Computed values

Within VASP (PBEsol, Makov-Payne), vacancy (CN = 4 site) neighboring Ti and Y (HfO$_{2}$ host, Δμ(O) = −4.15 eV) (remark: Fermi level 2 eV below the conduction edge) is found to have a formation energy of 1.90 eV. Within HSE06, Cl on a fourfold site next to Ti and Si in Y$_{2}$O$_{3}$ at a relative chemical potential Δμ(O) of −4 eV (remark: Fermi level 2 eV below the conduction edge) is found to have a formation energy of 1.91 eV.